First-principles data

1. 0.25 ML O(fcc)/Ir(111)-(2×2), surface Ir atom (bonded to H and 9 Ir; 1.2 Å below the adsorbate-free surface's top heavy atom) beside intact adsorbed AlH3(NMe3), adsorption density 0.98 nm⁻²: r²SCAN ΔSCF on r²SCAN+rVV10 geometries (remark: its lab check passed, but had no case like this; at best metastable, as a reacted form is lower) core-level Ir 4f7/2 binding energy (from the Fermi level, calibrated to one measured line) 60.18 eV, core-level Ir 4f7/2 binding-energy shift (relative to the substrate's own line) -0.62 eV, initial-state part of the Ir 4f7/2 shift (relative to the substrate's own line) -0.62 eV, final-state (screening) part of the Ir 4f7/2 shift (relative to the substrate's own line) 0.00 eV